crystal  space group  theory  remark  result
CsICl2  R-3m  HSE06  -  calculated minimum direct band gap 3.59 eV; calculated fundamental gap including spin–orbit effects 3.17 eV; calculated SOC-corrected minimum direct gap 3.40 eV
triclinic NiP2TeO8  P-1  HSE06  -  calculated minimum direct band gap 4.92 eV; calculated fundamental gap including spin–orbit effects 4.81 eV
Cs2AuH  Cmcm  HSE06  -  calculated minimum direct band gap 0.57 eV; calculated fundamental gap including spin–orbit effects 0.58 eV; calculated SOC-corrected minimum direct gap 0.58 eV
Tl2BiNpS4  P2/m  HSE06  -  calculated minimum direct band gap 0.96 eV
orthorhombic LiInSeS  I212121  r2SCAN  -  calculated minimum direct band gap 2.40 eV
tetragonal EuGdAlO4 (europium gadolinium aluminum oxide)  I4mm  HSE06  -  calculated minimum direct band gap 1.22 eV
orthorhombic Pa2O2Cl5  Cmmm  HSE06  -  calculated minimum direct band gap 0.65 eV
hexagonal ordered BaAgSb0.5P0.5  P-6m2  HSE06  -  calculated minimum direct band gap 0.54 eV; calculated fundamental gap including spin–orbit effects 0.37 eV; calculated SOC-corrected minimum direct gap 0.40 eV
monoclinic Tl2PrPmSe4 (thallium praseodymium promethium selenide)  P2/m  HSE06  4f levels left out  calculated minimum direct band gap 1.76 eV; calculated fundamental gap including spin–orbit effects 1.58 eV; calculated SOC-corrected minimum direct gap 1.72 eV
Al2SnO5  Cmcm  HSE06  -  calculated minimum direct band gap 5.23 eV; calculated fundamental gap including spin–orbit effects 5.10 eV; calculated SOC-corrected minimum direct gap 5.23 eV
monoclinic (NH4)2PO3F·H2O  P21/c  HSE06  -  calculated minimum direct band gap 6.86 eV; calculated fundamental gap including spin–orbit effects 6.83 eV
monoclinic LiNiP4O12  Cc  r²SCAN+U  -  calculated minimum direct band gap 0.95 eV
rhombohedral ordered In0.5Al0.5Sb  R3m  HSE06  -  calculated minimum direct band gap 1.17 eV; calculated fundamental gap including spin–orbit effects 0.92 eV; calculated SOC-corrected minimum direct gap 0.92 eV
LaSc3(BO3)4  C2/c  HSE06  -  calculated minimum direct band gap 6.53 eV; calculated fundamental gap including spin–orbit effects 6.42 eV
β-NiB4O7  -  GW (G₀W₀@r²SCAN)  -  calculated minimum direct band gap 5.42 eV; calculated fundamental gap including spin–orbit effects 5.38 eV; Z_VBM 0.74; QP weight at the CBM 0.73
trigonal CsK2Br3 (cesium potassium bromide)  P-3m1  HSE06  -  calculated minimum direct band gap 5.55 eV; calculated fundamental gap including spin–orbit effects 5.38 eV; calculated SOC-corrected minimum direct gap 5.38 eV